Simulation summary

DFT (PBE) predicts that a (0001) slab of eta-TiNi3 [P63/mmc, no. 194] (14.6 Å thin film) has a work function φ of 4.97 eV.

DFT (LDA) predicts that a 2D sheet of HfSnS2Se2 [C2/m, no. 12] (layer number N = 1) has a work function φ of 6.12 eV.

DFT (r2SCAN) predicts that a (010) slab of orthorhombic WP2 (5.6 Å thin film) has a work function φ of 5.05 eV.

MS2 predicts that a (311) slab of AuGe2 [Fm-3m, no. 225] (9.3 Å thin film) has a work function φ of 4.52 eV.

DFT (LDA) predicts that a 2D sheet of Hf3S2Se2Te2 [C2/m, no. 12] (layer number N = 1) has a work function φ of 5.21 eV.

DFT (PBEsol) gives the (110) surface of CoCu2 [Fm-3m] (9.8 Å film) a work function φ of 3.99 eV.

DFT (PBEsol) gives a (010) slab of Fe3CoNi2 [C2/m, no. 12] (7.2 Å thin film) a work function φ of 4.43 eV.

DFT (r2SCAN) predicts that the (100) surface of AlSb [Cmcm] (8.2 Å film) has a work function φ of 4.48 eV. In experiments on AlSb (zincblende, F-43m), the work function is 4.86 eV.